Relaxed structures from a DFT study of interstitial He at the basal ⟨a⟩ edge dislocation in Co (P63/mmc)

They can include metastable forms and reference structures, such as a clean host or a free molecule. Learned potentials proposed many of the starting structures, and made any amorphous part.

The defect in the dipole's cell (Co744He, net moment 1234.4 μB), relaxed in RPBE with the first 502 atoms held:
745
Lattice="39.1538 0 0 0.0682 24.4975 2.1788 0 0 8.7151" pbc="T T T"
Co 9.427 5.296 0.511
Co 12.111 5.293 0.528
Co 4.012 5.225 0.642
Co 6.728 5.303 0.561
Co 14.832 5.261 0.603
Co 19.924 0.987 0.742
Co 1.569 1.085 0.725
Co 17.309 1.12 0.718
Co 4.181 1.202 0.7
Co 14.694 1.227 0.691
Co 6.795 1.272 0.68
Co 9.428 1.291 0.673
Co 12.07 1.279 0.676
Co 25.227 4.828 0.71
Co 27.77 4.785 0.712
Co 32.853 4.818 0.712
Co 22.678 4.904 0.705
Co 35.397 4.888 0.71
Co 20.113 5.01 0.694
Co 37.952 4.985 0.704
Co 1.378 5.101 0.686
Co 17.511 5.135 0.667
Co 22.529 0.862 0.76
Co 5.88 9.446 0.857
Co 10.704 9.447 0.927
Co 8.297 9.457 0.914
Co 13.114 9.45 0.887
Co 8.098 3.301 1.234
Co 10.758 3.294 1.22
Co 2.815 3.167 1.345
Co 16.056 3.208 1.316
Co 5.452 3.277 1.287
Co 13.414 3.287 1.257
Co 23.881 2.838 1.432
Co 21.295 2.939 1.408
Co 0.197 3.033 1.391
Co 18.688 3.068 1.37
Co 26.546 6.84 1.409
Co 29.05 6.818 1.407
Co 31.555 6.834 1.409
Co 24.046 6.899 1.417
Co 34.058 6.886 1.416
Co 21.556 6.989 1.432
Co 36.555 6.968 1.428
Co 39.034 7.077 1.449
Co 24.162 10.996 1.392
Co 21.711 11.099 1.433
Co 21.816 15.221 1.413
Co 19.091 7.109 1.463
Co 2.326 7.209 1.496
Co 16.668 7.256 1.538
Co 19.27 11.233 1.478
Co 38.873 11.199 1.466
Co 2.159 11.333 1.507
Co 16.831 11.371 1.524
Co 19.377 15.364 1.459
Co 2.073 15.455 1.482
Co 4.541 15.55 1.504
Co 16.923 15.485 1.489
Co 7.018 15.61 1.521
Co 9.498 15.634 1.53
Co 11.977 15.621 1.527
Co 14.454 15.571 1.511
Co 4.726 7.351 1.606
Co 4.603 11.448 1.552
Co 7.053 11.51 1.598
Co 9.497 11.519 1.625
Co 11.937 11.513 1.614
Co 14.385 11.471 1.573
Co 7.105 7.394 1.748
Co 14.284 7.38 1.679
Co 9.499 7.357 1.81
Co 11.901 7.366 1.789
Co 8.084 5.301 2.708
Co 10.768 5.293 2.689
Co 13.466 5.29 2.739
Co 2.685 5.163 2.847
Co 16.184 5.202 2.819
Co 5.364 5.279 2.782
Co 24.104 8.946 2.848
Co 26.58 8.887 2.831
Co 29.059 8.865 2.824
Co 31.539 8.88 2.83
Co 34.017 8.931 2.846
Co 21.736 13.16 2.842
Co 21.228 0.921 2.93
Co 0.264 1.021 2.915
Co 2.875 1.147 2.892
Co 18.617 1.054 2.909
Co 5.487 1.244 2.867
Co 16.001 1.18 2.883
Co 8.109 1.286 2.854
Co 10.75 1.288 2.852
Co 13.384 1.26 2.861
Co 26.499 4.802 2.89
Co 29.041 4.779 2.891
Co 34.124 4.849 2.89
Co 23.953 4.862 2.887
Co 36.673 4.933 2.886
Co 0.084 5.042 2.875
Co 21.398 4.954 2.88
Co 18.818 5.07 2.862
Co 21.639 9.041 2.872
Co 36.488 9.019 2.867
Co 38.945 9.135 2.894
Co 19.189 9.169 2.905
Co 2.234 9.27 2.934
Co 19.297 13.301 2.887
Co 2.138 13.397 2.919
Co 16.854 13.429 2.932
Co 19.474 17.422 2.902
Co 2 17.507 2.923
Co 17 17.535 2.927
Co 4.494 17.596 2.936
Co 14.507 17.618 2.94
Co 6.996 17.656 2.944
Co 9.501 17.681 2.947
Co 12.005 17.668 2.946
Co 17.234 21.588 2.938
Co 4.356 21.657 2.92
Co 6.929 21.723 2.91
Co 12.077 21.736 2.91
Co 14.652 21.68 2.919
Co 9.502 21.751 2.907
Co 16.754 9.315 2.956
Co 4.665 9.403 2.997
Co 14.325 9.43 3.032
Co 4.591 13.5 2.958
Co 14.402 13.522 2.971
Co 7.047 13.562 2.987
Co 9.499 13.581 2.998
Co 11.949 13.57 2.994
Co 19.834 21.465 2.972
Co 9.501 9.449 3.107
Co 7.091 9.462 3.068
Co 11.908 9.45 3.091
Co 6.774 3.299 3.437
Co 9.428 3.297 3.399
Co 12.088 3.293 3.412
Co 1.503 3.099 3.549
Co 17.375 3.14 3.523
Co 4.133 3.23 3.496
Co 14.736 3.26 3.465
Co 22.59 2.884 3.6
Co 19.995 3.001 3.57
Co 38.051 2.971 3.586
Co 27.798 6.824 3.586
Co 30.302 6.821 3.586
Co 22.799 6.94 3.602
Co 25.295 6.865 3.591
Co 32.807 6.855 3.591
Co 35.308 6.923 3.6
Co 20.319 7.046 3.622
Co 37.798 7.02 3.615
Co 1.109 7.141 3.646
Co 22.936 11.042 3.591
Co 25.389 10.961 3.555
Co 37.65 11.134 3.625
Co 20.49 11.164 3.634
Co 20.598 15.294 3.617
Co 3.142 19.59 3.646
Co 15.861 19.616 3.647
Co 5.689 19.667 3.643
Co 8.231 19.712 3.642
Co 10.772 19.718 3.642
Co 13.314 19.685 3.644
Co 21.213 23.411 3.63
Co 18.601 23.545 3.607
Co 3.012 23.633 3.595
Co 5.606 23.722 3.579
Co 13.402 23.739 3.573
Co 15.998 23.662 3.589
Co 8.2 23.768 3.565
Co 10.802 23.773 3.561
Co 17.873 7.18 3.671
Co 3.531 7.281 3.721
Co 0.939 11.266 3.665
Co 18.051 11.304 3.68
Co 3.38 11.396 3.708
Co 15.61 11.429 3.727
Co 18.152 15.428 3.654
Co 3.305 15.506 3.672
Co 15.69 15.533 3.68
Co 5.779 15.585 3.692
Co 8.258 15.627 3.706
Co 10.738 15.632 3.709
Co 13.216 15.601 3.699
Co 21.01 19.397 3.677
Co 18.421 19.517 3.656
Co 15.473 7.331 3.782
Co 5.828 11.487 3.755
Co 8.277 11.519 3.794
Co 10.717 11.517 3.803
Co 13.16 11.499 3.775
Co 5.916 7.396 3.861
Co 13.095 7.382 3.925
Co 8.299 7.373 3.97
Co 10.701 7.354 3.988
Co 6.728 5.302 4.919
Co 9.427 5.296 4.868
Co 12.111 5.294 4.886
Co 14.694 1.227 5.049
Co 6.795 1.272 5.037
Co 9.428 1.291 5.031
Co 12.07 1.279 5.034
Co 1.378 5.101 5.043
Co 17.511 5.135 5.024
Co 4.011 5.226 4.999
Co 14.831 5.261 4.96
Co 25.342 8.911 5.017
Co 27.82 8.871 5.004
Co 30.299 8.868 5.004
Co 32.779 8.901 5.016
Co 22.87 8.989 5.038
Co 35.254 8.971 5.035
Co 22.956 13.097 4.997
Co 20.517 13.23 5.044
Co 22.529 0.862 5.118
Co 19.924 0.987 5.099
Co 1.569 1.085 5.083
Co 17.309 1.12 5.075
Co 4.181 1.202 5.058
Co 25.227 4.828 5.067
Co 27.77 4.785 5.07
Co 32.853 4.818 5.07
Co 22.678 4.904 5.063
Co 35.397 4.888 5.068
Co 20.113 5.01 5.052
Co 37.952 4.985 5.061
Co 20.412 9.102 5.065
Co 37.719 9.074 5.058
Co 1.014 9.201 5.09
Co 17.97 9.241 5.106
Co 3.45 9.34 5.14
Co 0.915 13.334 5.078
Co 18.077 13.368 5.088
Co 3.363 13.453 5.117
Co 15.628 13.481 5.131
Co 20.697 17.355 5.057
Co 18.241 17.482 5.096
Co 3.245 17.555 5.109
Co 5.744 17.63 5.119
Co 13.257 17.647 5.123
Co 15.755 17.58 5.113
Co 8.248 17.673 5.125
Co 10.753 17.679 5.126
Co 18.531 21.53 5.132
Co 3.067 21.612 5.108
Co 15.941 21.639 5.106
Co 5.642 21.695 5.093
Co 8.215 21.742 5.087
Co 10.789 21.749 5.087
Co 13.364 21.713 5.092
Co 5.88 9.446 5.214
Co 15.539 9.382 5.171
Co 13.114 9.45 5.245
Co 5.819 13.536 5.153
Co 8.274 13.576 5.174
Co 10.724 13.579 5.176
Co 13.175 13.552 5.164
Co 21.144 21.395 5.174
Co 10.704 9.447 5.285
Co 8.297 9.457 5.272
Co 5.452 3.278 5.645
Co 8.099 3.301 5.591
Co 10.759 3.294 5.577
Co 13.414 3.287 5.615
Co 0.197 3.033 5.748
Co 18.688 3.068 5.727
Co 2.815 3.167 5.703
Co 16.056 3.208 5.674
Co 24.162 10.996 5.749
Co 6.902 23.75 5.75
Co 9.5 23.775 5.739
Co 12.103 23.761 5.744
Co 23.881 2.838 5.789
Co 21.295 2.939 5.766
Co 26.546 6.84 5.767
Co 29.05 6.818 5.765
Co 31.555 6.834 5.767
Co 24.046 6.899 5.774
Co 34.058 6.886 5.774
Co 21.556 6.989 5.789
Co 36.555 6.968 5.786
Co 19.091 7.109 5.82
Co 39.034 7.077 5.806
Co 21.711 11.099 5.791
Co 19.27 11.233 5.835
Co 38.873 11.199 5.823
Co 21.816 15.221 5.771
Co 19.377 15.364 5.816
Co 2.073 15.455 5.839
Co 16.923 15.485 5.847
Co 19.71 19.459 5.843
Co 4.416 19.633 5.823
Co 17.138 19.57 5.829
Co 6.96 19.694 5.821
Co 9.501 19.72 5.82
Co 12.043 19.706 5.822
Co 14.587 19.655 5.824
Co 19.906 23.478 5.797
Co 1.712 23.575 5.783
Co 17.298 23.608 5.777
Co 4.309 23.683 5.766
Co 14.7 23.706 5.76
Co 2.326 7.209 5.854
Co 16.668 7.256 5.895
Co 2.159 11.333 5.865
Co 4.603 11.448 5.91
Co 16.831 11.371 5.882
Co 14.385 11.471 5.93
Co 4.541 15.55 5.861
Co 7.018 15.61 5.879
Co 9.498 15.634 5.888
Co 11.977 15.621 5.884
Co 14.454 15.571 5.869
Co 4.726 7.352 5.964
Co 14.284 7.38 6.036
Co 7.053 11.51 5.956
Co 9.497 11.519 5.982
Co 11.937 11.513 5.972
Co 7.105 7.393 6.106
Co 11.901 7.366 6.147
Co 9.498 7.357 6.167
Co 10.768 5.293 7.047
Co 5.364 5.28 7.14
Co 8.084 5.301 7.065
Co 13.467 5.29 7.097
Co 2.875 1.147 7.249
Co 5.487 1.244 7.225
Co 16.001 1.18 7.24
Co 8.109 1.286 7.211
Co 10.75 1.288 7.21
Co 13.385 1.26 7.218
Co 26.499 4.802 7.247
Co 29.041 4.779 7.249
Co 34.124 4.849 7.248
Co 23.953 4.862 7.244
Co 36.673 4.933 7.244
Co 0.084 5.042 7.233
Co 21.398 4.954 7.237
Co 18.818 5.07 7.22
Co 2.685 5.163 7.205
Co 16.184 5.202 7.176
Co 24.104 8.946 7.205
Co 26.58 8.887 7.188
Co 29.059 8.865 7.181
Co 31.539 8.88 7.188
Co 34.017 8.931 7.204
Co 21.639 9.041 7.229
Co 36.488 9.019 7.225
Co 21.736 13.16 7.199
Co 19.297 13.3 7.245
Co 21.228 0.921 7.288
Co 0.264 1.021 7.273
Co 18.617 1.054 7.266
Co 38.945 9.135 7.252
Co 19.189 9.169 7.262
Co 2.234 9.27 7.291
Co 16.754 9.314 7.314
Co 2.138 13.397 7.276
Co 16.854 13.429 7.289
Co 4.591 13.5 7.315
Co 14.402 13.522 7.328
Co 7.047 13.562 7.345
Co 19.474 17.422 7.259
Co 2 17.507 7.28
Co 17.001 17.535 7.285
Co 4.494 17.596 7.293
Co 14.507 17.618 7.297
Co 6.996 17.656 7.302
Co 9.501 17.681 7.305
Co 12.005 17.668 7.304
Co 19.834 21.465 7.33
Co 17.234 21.588 7.296
Co 4.356 21.658 7.278
Co 6.929 21.723 7.268
Co 12.077 21.736 7.267
Co 14.652 21.68 7.276
Co 9.502 21.751 7.265
Co 4.665 9.403 7.354
Co 14.325 9.43 7.389
Co 7.091 9.461 7.426
Co 11.908 9.45 7.449
Co 9.499 13.581 7.356
Co 11.949 13.57 7.351
Co 9.501 9.449 7.464
Co 6.773 3.299 7.794
Co 9.428 3.296 7.756
Co 12.088 3.293 7.769
Co 14.736 3.26 7.823
Co 19.995 3.001 7.927
Co 38.051 2.971 7.944
Co 1.503 3.099 7.906
Co 17.375 3.14 7.881
Co 4.133 3.23 7.853
Co 27.798 6.824 7.944
Co 30.302 6.821 7.944
Co 25.295 6.865 7.948
Co 32.807 6.855 7.948
Co 22.936 11.042 7.948
Co 25.389 10.961 7.912
Co 5.605 23.722 7.937
Co 13.402 23.739 7.93
Co 15.998 23.662 7.947
Co 8.2 23.768 7.922
Co 10.802 23.773 7.919
Co 22.59 2.884 7.958
Co 22.799 6.94 7.959
Co 35.308 6.923 7.958
Co 20.319 7.046 7.98
Co 37.798 7.02 7.973
Co 1.109 7.141 8.003
Co 17.873 7.18 8.028
Co 37.65 11.134 7.982
Co 20.49 11.164 7.992
Co 0.939 11.266 8.022
Co 18.051 11.304 8.037
Co 20.598 15.294 7.975
Co 18.152 15.428 8.011
Co 3.305 15.506 8.03
Co 15.69 15.532 8.037
Co 5.779 15.585 8.049
Co 21.01 19.397 8.035
Co 18.421 19.517 8.013
Co 3.142 19.59 8.003
Co 15.861 19.616 8.005
Co 5.689 19.667 8
Co 8.231 19.712 7.999
Co 10.772 19.718 8
Co 13.314 19.685 8.001
Co 21.214 23.411 7.987
Co 18.601 23.545 7.965
Co 3.012 23.633 7.953
Co 3.531 7.281 8.078
Co 15.473 7.33 8.139
Co 3.38 11.396 8.066
Co 15.61 11.429 8.085
Co 5.828 11.487 8.112
Co 13.16 11.5 8.132
Co 8.258 15.627 8.063
Co 10.738 15.632 8.067
Co 13.216 15.601 8.056
Co 5.916 7.397 8.218
Co 8.276 11.519 8.152
Co 10.717 11.517 8.16
Co 8.298 7.372 8.327
Co 10.701 7.354 8.346
Co 13.095 7.382 8.282
Co 25.342 8.911 9.374
Co 27.82 8.871 9.362
Co 30.299 8.868 9.361
Co 32.779 8.901 9.373
Co 22.87 8.989 9.395
Co 35.254 8.971 9.392
Co 20.412 9.102 9.423
Co 37.719 9.074 9.416
Co 1.014 9.201 9.448
Co 22.956 13.097 9.354
Co 20.517 13.23 9.401
Co 0.915 13.334 9.435
Co 18.077 13.368 9.446
Co 20.697 17.355 9.415
Co 5.642 21.695 9.45
Co 8.215 21.742 9.444
Co 10.789 21.749 9.444
Co 13.364 21.713 9.449
Co 17.97 9.241 9.464
Co 3.45 9.34 9.498
Co 15.539 9.382 9.529
Co 3.363 13.453 9.475
Co 5.819 13.536 9.511
Co 15.628 13.481 9.489
Co 8.274 13.576 9.531
Co 10.724 13.579 9.534
Co 13.175 13.551 9.521
Co 18.241 17.482 9.453
Co 3.245 17.555 9.466
Co 5.744 17.63 9.477
Co 13.257 17.647 9.48
Co 15.755 17.58 9.471
Co 8.248 17.673 9.482
Co 10.753 17.679 9.484
Co 21.144 21.395 9.532
Co 18.531 21.53 9.49
Co 3.066 21.612 9.465
Co 15.941 21.639 9.463
Co 1.712 23.575 10.14
Co 17.298 23.608 10.134
Co 4.309 23.683 10.124
Co 6.902 23.75 10.108
Co 14.7 23.706 10.117
Co 9.5 23.776 10.097
Co 12.103 23.761 10.102
Co 19.71 19.459 10.2
Co 4.416 19.632 10.18
Co 17.138 19.57 10.187
Co 6.96 19.694 10.178
Co 9.501 19.72 10.178
Co 12.043 19.706 10.179
Co 14.587 19.655 10.181
Co 19.906 23.478 10.154
Co 38.122 0.966 0.74
Co 30.311 4.78 0.711
Co 27.725 0.723 0.785
Co 30.327 0.719 0.781
Co 25.124 0.778 0.772
Co 32.931 0.765 0.765
Co 35.527 0.854 0.75
Co 29.033 2.744 1.443
Co 26.459 2.772 1.44
Co 31.605 2.761 1.441
Co 34.178 2.825 1.432
Co 36.757 2.92 1.417
Co 26.612 10.93 1.37
Co 29.065 10.909 1.364
Co 31.519 10.922 1.369
Co 33.975 10.979 1.395
Co 36.428 11.078 1.429
Co 24.237 15.086 1.363
Co 33.895 15.087 1.357
Co 36.329 15.202 1.414
Co 38.77 15.333 1.452
Co 31.417 17.013 2.614
Co 26.667 17.091 2.632
Co 29.054 17.144 2.575
Co 29.065 12.964 2.746
Co 24.297 17.14 2.748
Co 33.811 17.155 2.738
Co 24.177 13.044 2.8
Co 26.626 12.983 2.765
Co 31.508 12.97 2.763
Co 33.962 13.031 2.799
Co 36.405 13.142 2.842
Co 36.229 17.27 2.845
Co 23.826 0.818 2.946
Co 34.227 0.808 2.938
Co 36.822 0.907 2.925
Co 31.581 4.792 2.89
Co 38.846 13.269 2.88
Co 21.908 17.281 2.851
Co 38.679 17.392 2.893
Co 38.362 21.447 2.941
Co 1.787 21.561 2.929
Co 29.022 0.719 2.961
Co 31.629 0.733 2.953
Co 26.421 0.75 2.959
Co 33.14 21.235 3.03
Co 22.451 21.332 3.014
Co 35.764 21.329 2.969
Co 25.08 21.228 3.067
Co 27.727 21.202 3.125
Co 30.441 21.161 3.118
Co 27.839 10.916 3.543
Co 30.291 10.912 3.543
Co 25.447 15.047 3.513
Co 27.862 15.044 3.465
Co 30.263 15.016 3.468
Co 32.686 15.023 3.499
Co 32.052 19.119 3.496
Co 30.318 2.744 3.623
Co 25.17 2.802 3.617
Co 27.745 2.754 3.623
Co 32.891 2.787 3.618
Co 35.467 2.869 3.605
Co 32.747 10.947 3.558
Co 35.202 11.024 3.59
Co 35.108 15.148 3.562
Co 23.025 15.15 3.57
Co 37.545 15.271 3.613
Co 0.841 15.395 3.646
Co 37.209 19.375 3.642
Co 0.607 19.487 3.642
Co 31.747 23.218 3.638
Co 34.373 23.293 3.634
Co 36.976 23.4 3.619
Co 0.419 23.519 3.608
Co 23.631 19.272 3.728
Co 34.627 19.26 3.651
Co 26.442 23.233 3.666
Co 29.097 23.191 3.66
Co 23.825 23.301 3.653
Co 26.324 19.2 3.806
Co 29.042 19.214 3.826
Co 27.88 17.145 4.773
Co 30.269 17.116 4.775
Co 27.846 12.97 4.928
Co 30.289 12.958 4.93
Co 25.496 17.108 4.862
Co 32.645 17.059 4.853
Co 25.402 13.007 4.96
Co 32.737 12.99 4.96
Co 35.186 13.082 4.997
Co 37.626 13.204 5.039
Co 23.112 17.209 4.984
Co 35.036 17.199 4.983
Co 27.727 0.724 5.144
Co 30.33 0.716 5.146
Co 25.127 0.775 5.134
Co 32.921 0.759 5.131
Co 35.52 0.846 5.112
Co 38.12 0.963 5.099
Co 30.311 4.78 5.069
Co 37.457 17.332 5.051
Co 0.763 17.449 5.086
Co 37.068 21.39 5.13
Co 0.5 21.506 5.112
Co 23.76 21.276 5.217
Co 34.452 21.277 5.171
Co 31.779 21.353 5.239
Co 26.384 21.219 5.267
Co 29.049 21.221 5.287
He 31.497 19.479 5.434
Co 29.068 15.024 5.629
Co 26.614 10.931 5.726
Co 29.064 10.909 5.72
Co 31.518 10.922 5.727
Co 26.664 15.038 5.66
Co 31.476 15.015 5.657
Co 24.241 15.09 5.718
Co 33.903 15.071 5.714
Co 29.033 2.743 5.802
Co 26.459 2.771 5.798
Co 31.605 2.761 5.8
Co 34.177 2.823 5.789
Co 36.756 2.917 5.774
Co 33.976 10.98 5.752
Co 36.427 11.078 5.786
Co 36.33 15.206 5.771
Co 38.771 15.333 5.81
Co 35.958 19.32 5.827
Co 38.499 19.433 5.823
Co 1.88 19.54 5.822
Co 30.392 23.211 5.849
Co 33.081 23.248 5.835
Co 25.125 23.264 5.844
Co 35.678 23.341 5.807
Co 22.516 23.354 5.82
Co 38.275 23.458 5.794
Co 33.532 19.139 5.887
Co 24.936 19.222 5.945
Co 22.305 19.333 5.878
Co 27.748 23.215 5.851
Co 27.538 19.201 6.013
Co 29.909 19.105 6.204
Co 29.025 17.031 6.977
Co 26.653 17.092 6.993
Co 31.433 17.101 6.959
Co 26.622 12.978 7.117
Co 29.066 12.961 7.102
Co 31.511 12.963 7.12
Co 24.291 17.137 7.104
Co 33.824 17.089 7.114
Co 31.581 4.794 7.248
Co 24.175 13.044 7.157
Co 33.961 13.028 7.159
Co 36.405 13.14 7.198
Co 38.846 13.269 7.238
Co 21.906 17.281 7.206
Co 36.234 17.268 7.203
Co 26.425 0.743 7.317
Co 29.027 0.711 7.325
Co 31.627 0.723 7.312
Co 23.827 0.815 7.303
Co 34.226 0.797 7.294
Co 36.822 0.905 7.281
Co 38.68 17.393 7.251
Co 35.751 21.314 7.329
Co 38.359 21.445 7.299
Co 1.786 21.561 7.287
Co 25.089 21.218 7.426
Co 33.099 21.154 7.399
Co 22.453 21.33 7.373
Co 27.745 21.184 7.471
Co 30.406 21.173 7.492
Co 27.856 15.001 7.832
Co 30.272 15.008 7.817
Co 27.839 10.916 7.901
Co 30.29 10.91 7.9
Co 32.747 10.944 7.916
Co 35.202 11.025 7.948
Co 25.448 15.043 7.868
Co 32.681 15.029 7.861
Co 23.025 15.15 7.928
Co 35.117 15.13 7.927
Co 30.32 2.745 7.979
Co 25.171 2.801 7.973
Co 27.747 2.751 7.979
Co 32.89 2.787 7.972
Co 35.465 2.867 7.96
Co 37.548 15.272 7.97
Co 0.842 15.396 8.004
Co 34.617 19.235 8.036
Co 37.205 19.373 8.007
Co 0.607 19.488 8.002
Co 26.444 23.218 8.026
Co 29.081 23.189 8.029
Co 31.739 23.185 8.011
Co 23.826 23.296 8.011
Co 34.358 23.27 7.99
Co 36.971 23.391 7.976
Co 0.418 23.517 7.966
Co 23.631 19.268 8.093
Co 26.318 19.189 8.192
Co 31.747 19.172 8.155
Co 28.962 19.153 8.319
Co 27.842 17.091 9.147
Co 30.248 17.091 9.115
Co 25.473 17.095 9.219
Co 32.628 17.096 9.205
Co 25.401 13.003 9.317
Co 27.846 12.962 9.29
Co 30.283 12.955 9.286
Co 32.739 12.989 9.317
Co 23.104 17.207 9.344
Co 35.025 17.192 9.344
Co 35.184 13.081 9.36
Co 37.625 13.204 9.397
Co 37.451 17.332 9.41
Co 0.761 17.45 9.445
Co 34.449 21.266 9.528
Co 37.063 21.384 9.49
Co 0.497 21.504 9.47
Co 26.409 21.199 9.635
Co 31.768 21.168 9.635
Co 23.768 21.267 9.577
Co 29.075 21.181 9.683
Co 26.654 15.021 10.024
Co 29.066 15.03 9.997
Co 31.476 14.999 10.004
Co 38.273 23.456 10.149
Co 33.29 19.224 10.174
Co 22.307 19.333 10.236
Co 35.92 19.316 10.187
Co 38.487 19.431 10.179
Co 1.879 19.54 10.18
Co 27.762 23.204 10.205
Co 30.419 23.186 10.197
Co 33.055 23.237 10.175
Co 25.132 23.255 10.197
Co 35.671 23.339 10.162
Co 22.518 23.351 10.177
Co 24.974 19.218 10.311
Co 27.665 19.184 10.413
Co 30.415 19.162 10.364
